Calculated properties

Task: estimate the LDA result for monoclinic Br4KSb (space group C2/m, No. 12).
Answer: calculated Eg^dir 1.743 eV

Task: estimate the LDA result for tetragonal O4Pb2Ti (space group I4/mmm, No. 139) (remark: doubtful: it includes the strain energy of another functional's geometry).
Answer: formation enthalpy -2.16 eV atom⁻¹